- Ba1 Ga2 Hf1 O6 (R-3, no. 148): MACE-MPA-0+D3(BJ) (machine-learned potential) second-order elastic constant C44 21.95 GPa, polycrystalline Poisson's ratio ν (Hill average) 0.321, polycrystalline longitudinal sound velocity 5.012 km/s, polycrystalline shear wave velocity 2.571 km/s, θ_D^el 345.5 K
- Fe1 Se6 Zr3 (R-3, no. 148): PET-OMat-S (machine-learned potential) second-order elastic constant C44 34.00 GPa, polycrystalline Poisson's ratio ν (Hill average) 0.225, polycrystalline longitudinal sound velocity 4.193 km/s, polycrystalline shear wave velocity 2.498 km/s, θ_D^el 290.8 K
- Au7 Cu2 (P-31m, no. 162): SevenNet-l3i5 (machine-learned potential) second-order elastic constant C44 16.01 GPa, polycrystalline Poisson's ratio ν (Hill average) 0.441, polycrystalline longitudinal sound velocity 3.058 km/s, polycrystalline shear wave velocity 0.996 km/s, θ_D^el 131.4 K
- Co2AlSn2 (P-3m1): MACE-MPA-0 (machine-learned potential) second-order elastic constant C44 64.29 GPa, polycrystalline Poisson's ratio ν (Hill average) 0.301, polycrystalline longitudinal sound velocity 5.179 km/s, polycrystalline shear wave velocity 2.762 km/s, θ_D^el 363.7 K
- Al2 Co5 Ni1 (I4/mmm, no. 139): EAM (force field) second-order elastic constant C44 64.44 GPa, polycrystalline Poisson's ratio ν (Hill average) 0.354, polycrystalline longitudinal sound velocity 5.187 km/s, polycrystalline shear wave velocity 2.463 km/s, θ_D^el 356.8 K
- Bi1 Gd4 N4 Sb1 (P4/mmm, no. 123), on the lattice of Gd4BiSbO4: MACE-MPA-0 (machine-learned potential) second-order elastic constant C44 21.66 GPa, polycrystalline Poisson's ratio ν (Hill average) 0.394, polycrystalline longitudinal sound velocity 2.985 km/s, polycrystalline shear wave velocity 1.250 km/s, θ_D^el 153.1 K
- Al1 La1 Pd1 (P-6m2, no. 187): PET-OMAD-S (machine-learned potential) (remark: doubtful: it relaxed to a cell whose proportions differ from the given one's by over 8%) second-order elastic constant C44 19.37 GPa, polycrystalline Poisson's ratio ν (Hill average) 0.433
- Al2 C2 Fe1 V3 (P3m1, no. 156): PET-OMat-S (machine-learned potential) second-order elastic constant C44 121.9 GPa, polycrystalline Poisson's ratio ν (Hill average) 0.220, polycrystalline longitudinal sound velocity 7.878 km/s, polycrystalline shear wave velocity 4.721 km/s, θ_D^el 685.5 K
- Cr1 O6 Ru1 Tl1 (P312, no. 149): SevenNet-0 (machine-learned potential) second-order elastic constant C44 8.96 GPa, polycrystalline Poisson's ratio ν (Hill average) 0.418, polycrystalline longitudinal sound velocity 3.797 km/s, polycrystalline shear wave velocity 1.425 km/s, θ_D^el 208.4 K
- Hf5 In2 N3 (R-3m, no. 166): PET-OMat-S (machine-learned potential) second-order elastic constant C44 93.73 GPa, polycrystalline Poisson's ratio ν (Hill average) 0.259, polycrystalline longitudinal sound velocity 4.720 km/s, polycrystalline shear wave velocity 2.693 km/s, θ_D^el 354.6 K
- Cu6 Ti2 W1 (P6/mmm, no. 191): PET-MAD-S 1.6 (machine-learned potential) second-order elastic constant C44 32.04 GPa, polycrystalline Poisson's ratio ν (Hill average) 0.323, polycrystalline longitudinal sound velocity 4.961 km/s, polycrystalline shear wave velocity 2.539 km/s, θ_D^el 360.4 K
- NbCrPt6 (P4/mmm): SevenNet-l3i5 (machine-learned potential) second-order elastic constant C44 71.19 GPa, polycrystalline Poisson's ratio ν (Hill average) 0.372, polycrystalline longitudinal sound velocity 4.090 km/s, polycrystalline shear wave velocity 1.846 km/s, θ_D^el 247.7 K
- Au1 Ba6 Mg1 (I4/mmm, no. 139): PET-OMat-S (machine-learned potential) second-order elastic constant C44 7.92 GPa, polycrystalline Poisson's ratio ν (Hill average) 0.234, polycrystalline longitudinal sound velocity 2.221 km/s, polycrystalline shear wave velocity 1.309 km/s, θ_D^el 117.0 K
- S2 Te1 Zn3 (P63mc, no. 186): SevenNet-l3i5 (machine-learned potential) second-order elastic constant C44 13.58 GPa, polycrystalline Poisson's ratio ν (Hill average) 0.364, polycrystalline longitudinal sound velocity 4.117 km/s, polycrystalline shear wave velocity 1.905 km/s, θ_D^el 223.3 K
- Cr5 Si1 (P-3m1, no. 164): MACE-MPA-0 (machine-learned potential) second-order elastic constant C44 94.10 GPa, polycrystalline Poisson's ratio ν (Hill average) 0.310, polycrystalline longitudinal sound velocity 6.899 km/s, polycrystalline shear wave velocity 3.620 km/s, θ_D^el 534.2 K
- CoCu7 (P-6m2): EAM (force field) second-order elastic constant C44 34.09 GPa, polycrystalline Poisson's ratio ν (Hill average) 0.343, polycrystalline longitudinal sound velocity 4.817 km/s, polycrystalline shear wave velocity 2.356 km/s, θ_D^el 345.3 K
- In4GaP4As (I-4m2): GFN1-xTB (tight binding) second-order elastic constant C44 30.29 GPa, polycrystalline Poisson's ratio ν (Hill average) 0.334, Vickers hardness H_V from an empirical formula 3.767 GPa, polycrystalline longitudinal sound velocity 4.617 km/s, polycrystalline shear wave velocity 2.307 km/s, θ_D^el 260.8 K
- H7 Na3 Si1 (P4/mbm, no. 127): PET-MAD-S 1.6 (machine-learned potential) second-order elastic constant C44 14.18 GPa, polycrystalline Poisson's ratio ν (Hill average) 0.286, polycrystalline longitudinal sound velocity 5.480 km/s, polycrystalline shear wave velocity 3.000 km/s, θ_D^el 455.9 K
- Hf2MoMn3 (R-3m): MACE-MPA-0 (machine-learned potential) second-order elastic constant C44 50.04 GPa, polycrystalline Poisson's ratio ν (Hill average) 0.350, polycrystalline longitudinal sound velocity 4.808 km/s, polycrystalline shear wave velocity 2.310 km/s, θ_D^el 312.5 K
- Ag1 F6 Na1 Zn2 (P4/mmm, no. 123): PET-MAD-S 1.6 (machine-learned potential) second-order elastic constant C44 23.99 GPa, polycrystalline Poisson's ratio ν (Hill average) 0.342, polycrystalline longitudinal sound velocity 5.162 km/s, polycrystalline shear wave velocity 2.529 km/s, θ_D^el 363.5 K
- HgAsP (R3m): DFT-PBEsol second-order elastic constant C44 3.47 GPa, polycrystalline Poisson's ratio ν (Hill average) 0.291
- Co2 Gd3 Zn1 (P4/mmm, no. 123), on the lattice of Lu3Co2Zn: PET-OMat-S (machine-learned potential) second-order elastic constant C44 40.08 GPa, polycrystalline Poisson's ratio ν (Hill average) 0.323, polycrystalline longitudinal sound velocity 3.934 km/s, polycrystalline shear wave velocity 2.010 km/s, θ_D^el 252.3 K
- At1 Tl1 (Fm-3m, no. 225): DFT-PBEsol second-order elastic constant C44 2.67 GPa, polycrystalline Poisson's ratio ν (Hill average) 0.321, polycrystalline longitudinal sound velocity 1.850 km/s, polycrystalline shear wave velocity 0.950 km/s, θ_D^el 90.80 K
- Al5 Co1 Fe4 (P4/mmm, no. 123): MACE-MPA-0 (machine-learned potential) second-order elastic constant C44 144.0 GPa, polycrystalline Poisson's ratio ν (Hill average) 0.232, polycrystalline longitudinal sound velocity 6.977 km/s, polycrystalline shear wave velocity 4.124 km/s, θ_D^el 600.6 K